Calculations on orthorhombic PtCuSb (Cmce, #64) with MACE-MPA-0 (machine-learned potential) (remark: without LO-TO splitting) yield a highest zone-center phonon frequency of 193 cm⁻¹.
With PET-OMat-S (machine-learned potential), we obtain for trigonal Ni3Ti2Si4 (P-3m1, #164) (remark: without LO-TO splitting) a highest zone-center phonon frequency of 348 cm⁻¹.
With DFT-PBEsol, we obtain for trigonal Al2WTi3C2 (P3m1, #156) (remark: without LO-TO splitting) a highest zone-center phonon frequency of 700 cm⁻¹.
Calculations on tetragonal GaRb4I5 (I4, #79) with SevenNet-0+D3(BJ) (machine-learned potential) (remark: without LO-TO splitting) yield a highest zone-center phonon frequency of 96 cm⁻¹.
Calculations on orthorhombic Pt6Co5W (Cmmm, #65) with DFT-PBEsol (remark: without LO-TO splitting) yield a highest zone-center phonon frequency of 256 cm⁻¹.
With DFT-PBEsol, we obtain for MnAg3Se4 (I-42m) (remark: without LO-TO splitting) a highest zone-center phonon frequency of 304 cm⁻¹.
With PET-OMat-S (machine-learned potential), we obtain for orthorhombic SnAg2Se3 (Imm2, #44) (remark: without LO-TO splitting) a highest zone-center phonon frequency of 222 cm⁻¹.
Calculations on FrLi2As (Pmmn) with BLYP (remark: without LO-TO splitting) yield a highest zone-center phonon frequency of 408 cm⁻¹.
With DFT-PBEsol, we obtain for tetragonal NbTa2TiC4 (P4mm, #99) (remark: without LO-TO splitting) a highest zone-center phonon frequency of 682 cm⁻¹.
Calculations on trigonal GaFeCsF6 (P312, #149) with PET-OMat-S (machine-learned potential) (remark: without LO-TO splitting) yield a highest zone-center phonon frequency of 476 cm⁻¹.
With WC, we obtain for orthorhombic NiY2P (Amm2, #38) (remark: without LO-TO splitting) a highest zone-center phonon frequency of 286 cm⁻¹.
With DFT-PBEsol, we obtain for monoclinic ordered Cd0.75Zn0.25S0.75Te0.25 (Cm, #8) (remark: without LO-TO splitting) a highest zone-center phonon frequency of 289 cm⁻¹.
With PET-OMat-S (machine-learned potential), we obtain for rhombohedral ordered Cd0.2Hg0.2Zn0.6Te (R3m, #160) (remark: without LO-TO splitting) a highest zone-center phonon frequency of 180 cm⁻¹.
With DFT-PBEsol, we obtain for cubic FeSeS (P213, #198) (remark: without LO-TO splitting) a highest zone-center phonon frequency of 383 cm⁻¹.
Calculations on rhombohedral Pd3Se2 (R32, #155) with PET-OMat-S (machine-learned potential) (remark: without LO-TO splitting) yield a highest zone-center phonon frequency of 202 cm⁻¹.
Calculations on hexagonal AuSrP (P-6m2, #187) with DFT-PBEsol (remark: without LO-TO splitting) yield a highest zone-center phonon frequency of 238 cm⁻¹.
With PET-MAD-S 1.6 (machine-learned potential), we obtain for tetragonal Al3CuPd2 (P4/mmm, #123) (remark: without LO-TO splitting) a highest zone-center phonon frequency of 335 cm⁻¹.
Calculations on Ca2Zn2SiGe (P-6m2) with PET-OMAD-S (machine-learned potential) (remark: without LO-TO splitting) yield a highest zone-center phonon frequency of 313 cm⁻¹.
With PET-OMAD-S (machine-learned potential), we obtain for monoclinic BiInS2 (P21/m, #11) (remark: without LO-TO splitting) a highest zone-center phonon frequency of 321 cm⁻¹.
Calculations on Na2TlPO4 (I-42m) with MACE-MPA-0 (machine-learned potential) (remark: without LO-TO splitting) yield a highest zone-center phonon frequency of 913 cm⁻¹.
With DFT-PBEsol, we obtain for tetragonal CuTiHf (P4/mmm, #123) (remark: without LO-TO splitting) a highest zone-center phonon frequency of 259 cm⁻¹.
Calculations on hexagonal Al3TiZr2 (P63/mmc, #194) with DFT-PBEsol (remark: without LO-TO splitting) yield a highest zone-center phonon frequency of 448 cm⁻¹.
With PET-OMat-S (machine-learned potential), we obtain for hexagonal CuYP (P-6m2, #187) (remark: without LO-TO splitting) a highest zone-center phonon frequency of 338 cm⁻¹.
Calculations on tetragonal PdRhLaP2 (P4/nmm, #129) with DFT-PBEsol (remark: without LO-TO splitting) yield a highest zone-center phonon frequency of 361 cm⁻¹.